Calculated properties

| compound | symmetry | theory | largest altermagnetic splitting between spin-up and spin-down bands [eV] | average altermagnetic (AM) splitting of opposite-spin bands [eV] | energy of the lowest non-altermagnetic order relative to the lowest altermagnetic order [meV per magnetic atom] |
|---|---|---|---|---|---|
| ZnMn2OF4 | Imm2 | r2SCAN+U | 0.13 | 0.027 | 5.1 |